Computed values

| Formula | Space group | Case | Functional | Result |
|---|---|---|---|---|
| Pd3Au2Sn3 | R-3m | - | DFT (r2SCAN) | enthalpy of formation -0.2 eV/atom |
| TiNiGe | P-62m | ε_biax = +1.6% in the (10-10) plane, all other strains zero | DFT (r2SCAN) | calculated band gap 0.0 eV |
| HfV2C2 | R-3m | +3% uniaxial strain along [11-20], other dimensions held | DFT (r2SCAN) | DOS near EF (about ±0.2 eV) 0.404 states/eV per atom; E_strain 13.41 meV per atom; applied uniaxial stress (σ > 0 for tension) 12.01 GPa |
| La2AlLuO6 | Pm | -1% uniaxial strain along [001] | HSE06@PBE | calculated lowest direct bandgap 5.162 eV |